formula  symmetry  system  functional  remark  Griffith work of fracture after relaxation in a 1×1 in-plane cell (both fracture surfaces together) [J/m²]  unrelaxed work of separation (both surfaces combined) [J/m²]  peak tensile stress in unrelaxed cleavage [GPa]  displacement jump at peak traction [Å]  rigid separation energy per cut bond [eV]
germania  #136  cleavage along the (100) plane, rutile-type structure, cut between atomic planes 0.50 Å apart, with O outermost on both sides  r²SCAN  not checked against measurements  2.38  3.61  30.1  0.45  1.43